First-principles data

Calculations on niobium incorporated on the titanium sublattice in corundum-type Ti2O3 (1 out of 16) with r²SCAN+D3(BJ)-ATM (remark: doubtful: it includes the strain energy of another functional's geometry) yield a ΔE_sub of 2.3 eV.
With PET-OMat-S (machine-learned potential), we obtain for tin incorporated on the germanium sublattice in Cu7Ge (copper germanide) (Fm-3m) (1 out of 4) a ΔE_sub of 0.2 eV.
With DFT-HSE06, we obtain for nitrogen incorporated on the carbon sublattice (4-fold site) in SnSi7C2Ge6 (Cm) (1 out of 6) (remark: doubtful) a ΔE_sub of -0.4 eV.
With DFT-PBEsol, we obtain for gallium incorporated on the zinc sublattice (12-fold site) in C14 TiZn2 (P63/mmc) (1 out of 24) a ΔE_sub of -0.4 eV.
With DFT-HSE06, we obtain for boron incorporated on the carbon sublattice (site 2 of 8) in WSi7C8 (Pm) (1 out of 16) (remark: doubtful: it includes the strain energy of another functional's geometry) a ΔE_sub of 1.4 eV.
Calculations on Nb substituting for Mo (next to 4 Mo, 2 Ta and 2 W) in Ta2W3Mo3 (Pmm2) (1 in 12) with vdW-DF3-opt1 (remark: doubtful: it includes the strain energy of another functional's geometry) yield a ΔE_sub of -0.1 eV.
Calculations on lutetium incorporated on the scandium sublattice (site 2 of 3) in Sc3HfC2Sb2 (P3m1) (1 out of 12) with DFT (LDA) (remark: doubtful: it includes the strain energy of another functional's geometry) yield a ΔE_sub of 0.2 eV.
Calculations on Mn substituting for Cu in CuSbTe (Pnma) (1 in 8) with r²SCAN+rVV10 (remark: doubtful: it includes the strain energy of another functional's geometry) yield a ΔE_sub of 0.0 eV.
Calculations on Be substituting for Al (site 2 of 3) in Ga5Al3As8 (R3m) (1 in 9) with r²SCAN+rVV10 (remark: doubtful) yield a ΔE_sub of 1.3 eV.
Calculations on gallium incorporated on the silicon sublattice in ScZr4TiSi4 (scandium zirconium titanium silicide) (P4/m) (1 out of 16) with DFT (LDA) (remark: doubtful: it includes the strain energy of another functional's geometry) yield a ΔE_sub of 0.7 eV.
With optB88-vdW, we obtain for indium incorporated on the niobium sublattice in Li2NbO3 (lithium niobium oxide) (C2/m) (1 out of 6) (remark: doubtful: it includes the strain energy of another functional's geometry) a ΔE_sub of 3.2 eV.
Calculations on hafnium incorporated on the aluminum sublattice (11-fold site) in Cu2Al3 intermetallic (P-3m1) (1 out of 27) with DFT-HSE06 (remark: doubtful) yield a ΔE_sub of 0.6 eV.